Computed values

- Ge4 Ni3 Pt1 in Pm: SevenNet-l3i5 (machine-learned potential) (remark: without LO-TO splitting) highest optical phonon frequency at Γ 256 cm^-1
- Au1 Co1 Cu2 Sn4 in P2/m, -2% biaxial strain in the (001) plane: LDA calculated energy band gap 0.00 eV